Simulation summary

hydrogenated amorphous silicon-carbon alloy (a-SiC:H) with 42 at.% H (model composition Si₄₀C₄₄H₆₀), reaction Si-C + NH3 → Si-NH2 + H-C of one molecule with one Si-C bond, at one 1.9 Å bond picked as typical, with the attacked Si bonded to 4 C, and the leaving C to 2 H and 2 Si at angles of 106°, 108° and 109° to the bond by rev-vdW-DF2 on r²SCAN+rVV10 geometries (remark: barely checked against measurements; the glass is a bond-switching model; probably about 0.2 eV too low, to judge by coupled cluster on molecules) => relative TS energy ΔETS (w.r.t. the gas-phase reactant and guest-free glass) 3.58 eV, activation energy relative to the molecule's lowest-energy state next to the bond 3.50 eV
α-cristobalite SiO₂(101) surface with a single-silanol density of 4.9 nm⁻², reaction O-H* + Ni(acac)2 → O-Ni(acac)* + Hacac (first ligand exchange), 1.63 nm² cell by r²SCAN+rVV10 (remark: not checked against measurements) => E_ads before reaction (negative = bound) -1.39 eV, E(separated products) − E(separated reactants) 0.13 eV, E(adsorbed products) − E(separated reactants), before desorption -0.67 eV, desorption energy of the volatile product 0.80 eV